Formula, Symmetry, Functional, Permittivity at 633 nm (ε1), Permittivity at 633 nm (ε2)
hexagonal B6Sc2Zr, "P6/mmm, no. 191", DFT (r2SCAN), 11, 7.0
Pd2IrSe6, C2/m, r²SCAN+rVV10, -4.4, 22
monoclinic Al6Ga2Mg, "C2/m, no. 12", DFT (r2SCAN), -55, 31
tetragonal AlMn3Ti2, "P4/mmm, no. 123", DFT (r2SCAN), 1.8, 17